Ti8CuSb2 [C2/m] by r²SCAN → Fermi-level density of states 0.77 per eV per atom
ZrPd3Zn2 [P4/mmm] by r²SCAN → Fermi-level density of states 0.38 per eV per atom
Cr2Pd9Zn [P4/mmm] by r²SCAN → Fermi-level density of states 1.18 per eV per atom
La2Ni4Sb3P [P-4m2] by r²SCAN → Fermi-level density of states 0.38 per eV per atom
HfZn2In [P4/mmm] by r²SCAN → Fermi-level density of states 0.30 per eV per atom
W2TeSe3 [Pm] by r²SCAN+rVV10 → Fermi-level density of states 0.081 per eV per atom
PdAu2Ga8 [C2/m] by r²SCAN → Fermi-level density of states 0.31 per eV per atom
La3Cu4Si4 [Immm] by r²SCAN → Fermi-level density of states 0.39 per eV per atom
HoIrSn [P-62m] by r²SCAN → Fermi-level density of states 0.62 per eV per atom
LaAu6Al3 [P1] by r²SCAN → Fermi-level density of states 0.30 per eV per atom
Ag7Al3 [C2/m] by r²SCAN → Fermi-level density of states 0.26 per eV per atom
W4Mo5Cr [P4/mmm] by r²SCAN → Fermi-level density of states 0.52 per eV per atom
Sc5MgAg4 [P4/mmm] by r²SCAN → Fermi-level density of states 0.80 per eV per atom
Hf2BiP [P63/mmc] by r²SCAN → Fermi-level density of states 0.23 per eV per atom
Bi3P [R3m] by r²SCAN+rVV10 → Fermi-level density of states 0.094 per eV per atom
Ca2HfTaP4 [P2/m] by r²SCAN → Fermi-level density of states 0.27 per eV per atom